Calculated properties

| compound | symmetry | system | functional | remark | result | expt. |
|---|---|---|---|---|---|---|
| In3AsSb2 | I-4m2 | (100) surface, 4.5 Å film | r²SCAN | - | ⟨dNN⟩ 2.703 angstrom; slab thickness d between the centres of the outermost atoms 3.285 angstrom; closest atom–atom distance 2.585 angstrom | - |
| InGa2Al2P5(100) surface | Imm2, #44 | 7.8 Å thick | SCAN | - | conduction band minimum below the vacuum level 4.21 eV | - |
| Sc3In2GaN6(010) surface | C2/m, #12 | 9.6 Å thick | r²SCAN | - | theoretical lowest direct bandgap 0.952 eV | - |
| Cu3VSe3S | R3m, #160 | - | GGA-PBE | - | speed of sound (longitudinal, polycrystalline) 3.674 km s⁻¹; transverse sound velocity vt of the polycrystalline aggregate 2.114 km s⁻¹; Debye temperature from elastic constants 249.9 K | - |
| HfSeTe | P3m1 | sheet, 2 layers | LDA+SOC | - | electronic DOS in a window of about ±0.2 eV centered on the Fermi energy 0.240 states/eV per atom | - |
| α-vanadium pentoxide(010) surface | Pmmn, #59 | 5.8 Å thick | GGA-PBEsol | - | surface energy per unit area 0.71 J/m2 | - |
| 2H-tungsten diselenide | - | neutral V_Se, 24 atoms per supercell | HSE06@PBE | - | theoretical widest band gap in the vicinity of the Fermi level 1.110 eV; theoretical energy of the lowest unoccupied state relative to the highest occupied state 1.110 eV | undoped WSe2 (layer-type, P63/mmc): band gap 1.2 eV |
| In2GaP3(100) surface | I-4m2, #119 | 6.1 Å thick | PBE+D3(BJ) | - | IP 5.16 eV | - |
| titanium disilicide(010) surface | Immm, #71 | 5.1 Å thick | GGA-PBE | - | DOS at the Fermi level 0.853 states/eV per atom | - |
| MoCr2Ge6 | C222 | neutral Ge vacancy (next to 2 Cr, 5 Ge and 3 Mo), 36-atom cell | GGA-PBE | doubtful: the moment doesn't fit the electron count, so bands are partly filled on this k-mesh | theoretical energy of the lowest unoccupied state relative to the highest occupied state 0.000 eV | - |
| Ta6CN2 | P-31m, #162 | F_N, sublattice concentration 1/6 | GGA-PBE | - | lattice constant a 5.378 angstrom; length of lattice vector c 4.962 angstrom; average distance from the dopant site to its 6 nearest neighbors 2.306 angstrom; relative variation of the volume per atom 1.522 % | - |
| antifluorite lithium selenide | - | I_Se, sublattice concentration 1/16 | SevenNet-l3i5 (machine-learned potential) | - | substitutional energy 0.69 eV | - |
| Cu2InGaO4(10-10) surface | P-3m1, #164 | 5.4 Å thick | GGA-PBEsol | - | surface energy per unit area 0.65 J/m2 | - |
| LiMnAs | P4/nmm, #129 | neutral As_Mn, 24-atom simulation cell, with respect to the elemental phases | PET-OMat-S (machine-learned potential) | - | formation energy 1.21 eV | - |
| In2GaAlAs3P(010) surface | Cm, #8 | 10.3 Å thick | GGA-PBEsol | - | ⟨dNN⟩ 2.445 angstrom; slab thickness d between the centres of the outermost atoms 8.899 angstrom; closest atom–atom distance 2.319 angstrom | - |
| AlBNP | P-6m2, #187 | O_N, sublattice concentration 1/12 | PBE+D3(BJ) | doubtful | substitutional energy -3.37 eV | - |